Task: estimate the CHGNet 0.3.0 (machine-learned potential) result for a two-dimensional (2D) nanosheet of Pd2TeSe3 (P21) (2L) (remark: doubtful: it includes the strain energy of another functional's geometry).
Answer: cleavage energy 0.3 J/m2

Task: estimate the PBE result for Al3Ni (Pm-3m).
Answer: density 4.080 g/cm³, mean distance to the nearest neighbour 2.719 Å, lattice constant a 3.845 Å, mean distance from Ni to its 12 nearest neighbours 2.719 Å and mean distance from Al to its 12 nearest neighbours 2.719 Å
In experiments on Al3Ni (Pnma), the density is 3.957 g/cm³ (X-ray).